Simulation summary

Compound; Symmetry; Method; Offset of the lowest direct bandgap above the fundamental bandgap (HSE06 hybrid functional with spin–orbit interaction) [eV]; HSE06 energy gap without minus with spin-orbit interaction [eV]
In4Al5Sb9; I-4m2; HSE06 with spin-orbit coupling; 0.00; 0.22